Computed values

Within DFT (r2SCAN), amorphous Al2O3 with a Ti3Ta metal gate (remark: a learned potential made the glass) is found to have a work function of the separated electrode of 3.63 eV and an unrelaxed work of separation of 3.83 J/m2.

Within DFT (r2SCAN), amorphous HfO2 with a CdMg metal gate (remark: a learned potential made the glass) is found to have a work function of the separated electrode of 3.49 eV and an unrelaxed work of separation of 1.72 J/m2.